Computed values

Compound & Case & Functional & Remark & Energy of the transition state relative to the neutral passivated site alone and a hole at the valence edge of Si0.75Ge0.25 [eV] \\
\hline
Si dangling bond, Si_3 backbonds, near the SiO₂/Si₀.₇₅Ge₀.₂₅(001) interface with Si₀.₇₅Ge₀.₂₅ pseudomorphic to Si & 0.8 Å into the Si0.75Ge0.25 from interface 2, total charge +1, reaction: Si-H → H in one of that atom's back bonds & HSE06 & one path at one site in one model; this method missed its lab check & 1.92 \\